Task: estimate the RPBE on r2SCAN+rVV10 geometries result for (001)-oriented polar orthorhombic Hf0.5Zr0.5O2 (space group Pca2_1) between short-circuited (110)-oriented tungsten electrodes (8 cation planes thick, ordered alloy, bcc W strained to fit the film, abrupt single-domain model, polarization counted from cubic fluorite, with 1/2 O removed and 1/2 F added for each outermost cation at its top interface, polarized toward the top interface) (remark: not checked against measurements).
Answer: ΔΦBn (top interface, vs. stoichiometric interface) -0.14 eV

Q: What does PBEsol ΔSCF on r2SCAN+rVV10 geometries give for a Si atom (in C4H13N2Si; bonded to H and 2 N, and to Si of the surface) of reacted SiH(NMe2)3 (split into C4H13N2Si (on Si) and C2H6N (on Si)) on Si(100)-p(2×2) (clean, buckled dimers) (coverage 0.85 × 10¹⁴ cm⁻²) (remark: not checked against measurements; other products may be lower)?
A: The core-level Si 2p3/2 binding-energy shift (relative to Si bonded to H and 3 N in gaseous SiH(NMe2)3) is 0.01 eV.

Q: What does DFT (r2SCAN) give for oxygen vacancy (V_O) in the vicinity of the SiO2/Si(001) interface (layer: amorphous SiO2, distance from interface 2: 0.6 Å, bonded atoms: 2 Si) (remark: one site in one model; one charge is only metastable; the same calculation in HSE06 missed its lab check)?
A: The +2/+1 trap level above the silicon valence band edge is -0.56 eV, the +2/0 trap level above the silicon valence band edge is -1.20 eV and the +1/0 trap level above the silicon valence band edge is -1.84 eV.

Q: What does hybrid DFT (HSE06) give for a Pt-for-Hf substitution in ordered Hf0.5Zr0.5O2 [Pc] (net magnetization 0 μB (q = 0), 1 μB (q = -1)) (remark: the host also self-traps holes; such barriers missed their lab check, and real ones can be far lower)?
A: The Eb,p (classical, CC diagram, q = -1 before capture) is 0.64 eV and the non-radiative hole-capture barrier by Marcus theory, starting from charge state -1 is 0.21 eV.

Task: estimate the DFT (r2SCAN) result for an O vacancy with added Cl near the interface of amorphous HfO2 on amorphous In2O3 (2.0 Å into the amorphous HfO2 from interface 1) (remark: one site in one model; a metastable level in HSE06; the same calculation in HSE06 missed its lab check).
Answer: thermodynamic transition level ε(+2/+1) relative to the valence band maximum of amorphous In2O3 0.24 eV

Q: What does DD-r2SCAN give for a Mg vacancy in B1 magnesium oxide (most stable geometry for each charge state) (remark: not checked against measurements)?
A: The ΔV_rel (q = -2, EF = EV) is 4.5 Å^3, the trace of the relaxation volume tensor for q = -2, EF at the CBM is -16.2 Å^3, the ∂E^f/∂ε_biax, (001) plane, tensile ε > 0, q = -2, EF = VBM is -71 meV/% and the ∂E_form/∂ε for [110] uniaxial loading with free lateral relaxation, tensile strain positive, charge -2, Fermi energy at the VBM is -33 meV/%.

Q: What does DFT (r2SCAN) give for an O vacancy (charge +1; the missing O was bonded to 2 Ga and 1 Zn; nearest metals Ga at 1.9 Å, Ga at 2.0 Å, Zn at 2.5 Å, Ga at 3.0 Å and Ga at 3.2 Å) in gallium zinc oxide (amorphous, 5 Ga per 1 Zn) (remark: not checked against measurements; a learned potential made the glass; this form is never the stable one in HSE06)?
A: The root-mean-square width of the entire electron spin resonance spectrum arising from indium, gallium and hydrogen hyperfine interactions is 80.8 mT, the rms EPR linewidth ΔB_rms (whole pattern, In, Ga and H hyperfine structure, top-contributing nucleus left out) is 16.7 mT and the spin participation number divided by the number of atoms in the cell (N ≈ 170) is 0.039.

Q: What does LAK + Boltzmann transport with a constant mean free path give for YIr3 [R-3m] (r2SCAN structure) (remark: not checked against measurements)?
A: The orbital contribution to the transverse MR ratio (3-axis avg., B·λ = 100 T·nm) is 3.2 %, the orbital contribution to the transverse MR ratio (3-axis avg., B·λ = 1000 T·nm) is 70 %, the orbital LMR at B × MFP = 100 T nm (mean of three axes) is 1.6 % and the orbital LMR at B × MFP = 1000 T nm (mean of three axes) is 24 %.